Simulation summary

Compound	System	Method	Remark	C_Q(¹⁷O) [MHz]
amorphous InGaZnO4	O atom (bonded to 1 In and 2 Ga; 2.62 Å from the defect) at interstitial H (charge -1; as H on metal; nearest metals Zn at 1.6 Å, In at 2.1 Å, Zn at 2.8 Å, In at 3.0 Å and Ga at 3.3 Å)	LAK on r2SCAN geometries	such values missed their lab check; a learned potential made the glass; usually not the lowest form at this charge	6.35